First-principles data

oxidative-addition intermediate for Ru(CH₂CHCHCH₂)(CO)₂(g) + H₂(g) → RuH₂(CH₂CHCHCH₂)(CO)₂(g), singlet, both breaking and forming bonds present
functional: ωB97M-V//ωB97X-D3(BJ)
remark: not checked against measurements
H_rel (298 K, separated reactants as zero): -76.1 kJ mol⁻¹

polar orthorhombic (Pca21) ZrO2 with Ti on 6.25% of the cation sites, (111) film at +1% biaxial strain, one quasi-random Zr30Ti2O64 cell, uniform polarization reversal with oxygen crossing the cation planes, through Pbcm
functional: r²SCAN
remark: the same calculation in r2SCAN+rVV10 missed its lab check; real films switch at far lower fields
intrinsic switching field from the maximum slope of the energy path, forward: 13.4 MV/cm
intrinsic coercive field from the maximum slope of the switching path, backward: 14.1 MV/cm

the reaction cyclo[CH(CH(CH3)2)CH2CH2CH(CH3)CH2CH2]* → cyclo[C(CH(CH3)2)CH2CH2CH(CH3)CH2CH2]* + H* on Ru(0001)
functional: r2SCAN+rVV10//rev-vdW-DF2
remark: the same calculation in rev-vdW-DF2 missed its lab check
intrinsic activation energy of the surface step, from the adsorbed reactant: 0.93 eV
E_TS − E(gas-phase reactant): -0.48 eV

a-Si:H with C_H = 10 at.% (simulation cell: H₁₂Si₁₀₈), one NH3 molecule, energetically preferred site in one glass model, centered 2.58 Å from the nearest atom of the unperturbed network, closest approach H–H at 1.88 Å, guest at rest
functional: r2SCAN+rVV10
remark: a learned potential made the glass; bonds of the glass change
harmonic wavenumber ν̃ of the highest-frequency guest mode in a rigid glass matrix: 3400 cm⁻¹
ω_harm of the guest (2nd highest mode, fixed host): 3380 cm⁻¹
ω_harm of the guest (3rd highest mode, fixed host): 3300 cm⁻¹
4th highest harmonic frequency from the guest-only partial Hessian: 1590 cm⁻¹
5th highest harmonic frequency from the guest-only partial Hessian: 1580 cm⁻¹
6th highest harmonic frequency from the guest-only partial Hessian: 1320 cm⁻¹

bilayer of α-In2Se3 (fourfold side down) with its upper layer shifted 5/6 of the cell's long diagonal from AbBcA AcCbA stacking, sites lettered from the bottom, anions in capitals, AbBcA BaAcB is at 1/3
functional: r2SCAN+rVV10
remark: not checked against measurements; rough, as the gap is nearly or fully closed; a layer's own planes slip at some shifts, so it may keep its form only by symmetry
energy relative to AbBcA BaAcB stacking: 55.66 meV per unit cell
vertical separation between the closest atomic planes of neighboring layers: 3.442 Å
potential step ΔV (upper minus lower vacuum): -2480.8 mV

MoI_ads on molybdenum (110)
functional: rev-vdW-DF2
remark: this method missed its lab check; some starts fell apart, so it may be short-lived
formation energy referenced to solid Mo and gas-phase HI and H₂: -1.43 eV

amorphous SiOCN with 11 at.% H (Si₄₀O₄₀N₁₈C₁₀H₁₄ model), reaction Si-N + HCl → Si-Cl + H-N of one molecule with one Si-N bond, one site chosen for a low TS energy: bond length 1.72 Å, Si under attack bound to 1 O and 3 N, departing N bound to 1 H and 2 Si at 116° and 116° from the bond
functional: rev-vdW-DF2 on r2SCAN+rVV10 geometries
remark: not checked against measurements; the glass is a bond-switching model
energy of the pre-reaction complex relative to the gas-phase molecule and the bare glass: -0.54 eV

added Zn atom in a-ZrO₂, q = 0, average of the lowest-energy sites of the cells
functional: HSE06 on r2SCAN geometries
remark: not checked against measurements; a learned potential made the glass; charge or spin leaves the guest in some cells
insertion energy relative to an isolated Zn atom: 0.50 eV

reaction MoCl₅* + SiCl₃* → MoCl₄* + SiCl₄* on the Si-terminated Mo₃Si(110) surface
functional: harmonic transition-state theory on RPBE//rev-vdW-DF2
remark: a lower minimum than the products' lies just after the saddle
lg(k_rev/s⁻¹) at 300 °C, site-normalised, unit coverages: 7.3

rocksalt MgO with 4 Mg replaced by Be in a supercell of 16 formula units, single SQS, (111) film coherently strained to VN, space group P1
functional: r2SCAN+rVV10
remark: not checked against measurements; for one orientation of the dopants
effective co-ordination number of magnesium: 5.8
largest Mg displacement magnitude u_max from ideal positions: 0.17 Å
largest O displacement magnitude u_max from ideal positions: 0.37 Å

tantalum(V) nitride (Ta₃N₅) [Cmcm], Mo in an interstitial position (Moᵢ)
functional: r²SCAN
remark: the spin is unsure; a lower state may be missing
m_loc(Mo), q = +4, PAW-sphere projection: 1.36 μB

SiOCH, modeled as methylated amorphous SiO₂ with 2.8 Si-CH₃ and 1.4 OH per nm², reaction O-H* + RuO4 → O-RuO3(OH)*, in-plane cell area 1.45 nm²
functional: r2SCAN+rVV10
remark: this method missed its lab check on barriers; one patch of a glass that a learned potential made; the slab may have a lower form
transition-state energy relative to the separated reactants: 0.74 eV

Heusler Ni2NbGa [Fm-3m], r2SCAN structure
functional: r²SCAN
remark: the lattice has imaginary phonons at 295 K in one or more functionals
average Fermi velocity: 3.97 ×10⁵ m/s

4H-silicon carbide [P6₃mc], Sr substituting for Si (Sr_Si), Wyckoff 2a site with 4 C neighbours, mean distance 1.88 Å, under the most favourable growth conditions, Δμ_Sr = -0.48 eV and Δμ_Si = -0.58 eV relative to the elemental phases
functional: r2SCAN with HSE06 band edges
remark: not converged with the cell's size; not checked against measurements
formation energy at the VBM for charge state +2: 5.85 eV
formation energy at the VBM for charge state +1: 6.33 eV
formation energy at the VBM for charge state 0: 7.32 eV
formation energy at the VBM for charge state -1: 8.76 eV
formation energy at the VBM for charge state -2: 10.71 eV
midgap formation energy: 7.19 eV

a-In–Ga–Zn–O with cation ratio In:Ga:Zn = 5:1:6, O atom (neighbours Zn at 1.92 Å (which has 4 O), Zn at 2.08 Å (5 O), Zn at 2.14 Å (5 O), In at 2.19 Å (6 O); 2.4 Å from the defect) at interstitial H (charge 0; as H on metal; nearest metals Zn at 1.8 Å, Zn at 1.8 Å, Zn at 1.8 Å, In at 2.9 Å and Zn at 3.3 Å)
functional: LAK on r2SCAN geometries
remark: a learned potential made the glass; the structure isn't a minimum in HSE06; this form is never the stable one in HSE06
¹⁷O isotropic hfcc: -27.3 MHz
principal ¹⁷O HFCC (smallest in magnitude): -7.7 MHz
¹⁷O hyperfine coupling A_yy (intermediate-magnitude principal value): -8.3 MHz
¹⁷O hyperfine tensor eigenvalue of greatest magnitude: -66.0 MHz

transition state of the gas-phase reaction Hf(CH3O)(MeCp)2(CH3) + SiH3OH → Hf(OSiH3)(MeCp)2(CH3) + CH3OH, singlet path; second reactant: a molecular model of a lone silanol, in its smallest model; surface modeled: silica
functional: ωB97X-D3(BJ)
r(H–O) for the bond being formed: 1.25 Å
Mayer bond order of the forming H-O bond: 0.36

magnesium- and oxygen-doped cubic rocksalt GaN (4.17% of cation sites and 4.17% of anion sites, respectively), fully relaxed, single Ga₄₆Mg₂N₄₆O₂ SQS
functional: r2SCAN+rVV10
ECN(N): 6.0
mean N bond length: 2.103 Å

a-In–Ga–Zn–O with cation ratio In:Ga:Zn = 3:1:1, In atom (bonded to 5 O; 2.86 Å from the defect) at an O vacancy (charge +2; the missing O was bonded to 2 In and 2 Zn; nearest metals Zn at 2.2 Å, Zn at 2.7 Å, In at 2.9 Å, Ga at 3.1 Å and Ga at 3.1 Å)
functional: LAK on r2SCAN geometries
remark: such values missed their lab check, which had only other elements; a learned potential made the glass
¹¹⁵In quadrupolar coupling constant C_Q: 177 MHz

wurtzite ZnO [P63mc], C on O's site, charge 0, Cs symmetry
functional: HSE06 at r2SCAN's lattice
mean C–Zn distance over 4 neighbors of the defect C atom in a 72-site cell with one k-point: 2.024 Å

HZO (HfZrO₄) [Pc], Mn substituting for Hf (Mn_Hf), spin state with total moment 2 μB for defect charge +1 and 3 μB for defect charge 0
functional: DD-r2SCAN + one-dimensional multiphonon theory with HSE06 coupling
remark: the spin is unsure; may be a broken-symmetry spin state; the host also self-traps holes; from an extrapolated curve; such values missed their lab check badly, and real capture can be far faster
direct multiphonon hole capture cross-section at 300 K, charge state 0: 1.2e-14 cm²

Al3Nb [I4/mmm], Cl on Al's site, the 2b Al site, D022 structure
functional: r²SCAN
remark: not checked against measurements
defect formation energy relative to the lowest-energy Cl site at the Al-rich limit where a native defect becomes spontaneous: 3.04 eV
defect formation energy relative to the lowest-energy Cl site at the Nb-rich limit where a native defect becomes spontaneous: 0.00 eV
E_f − E_f,min for Cl sites at mid-range chemical potentials: 0.86 eV

gas-phase dissociative electron attachment e⁻ + AlCl2(OSiMe3) → AlCl2 + OSiMe3⁻
functional: PBE0-D3(BJ)//ωB97X-D3(BJ)
remark: not checked against measurements
0 K thermochemical threshold energy: 2.71 eV

amorphous In-Ga-Zn oxide (In:Ga:Zn = 1:2:1), H atom (neighbours Ga at 1.53 Å (which has 3 O); nearest O at 2.55 and 2.60 Å) at an O vacancy holding one H (charge -1; as H on metal; the missing O was bonded to 1 In, 2 Ga and 1 Zn; nearest metals Ga at 1.6 Å, In at 1.8 Å, Ga at 2.1 Å, Zn at 2.6 Å and Zn at 3.6 Å)
functional: HSE06 on r2SCAN geometries
remark: such values missed their lab check, which had only other elements; a learned potential made the glass; metals trap two of the electrons, and in HSE06 such forms are almost never as stable as charge +1
²H NMR quadrupolar coupling parameter C_Q: 0.082 MHz
EFG asymmetry parameter η: 0.02

[Hg(H₂O)₆]²⁺ + NO₃⁻ = [Hg(NO₃)(H₂O)₅]⁺ + H₂O (aqueous), ligand, in any protonation state: nitrate
functional: r2SCAN-D4/SMD//B3LYP-D4 with 12 explicit outer waters
remark: the same calculation in ωB97M-V/SMD missed its lab check; the method's mean absolute error on like measurements is 1.9 log units
log K for binding at 25 °C: 2.7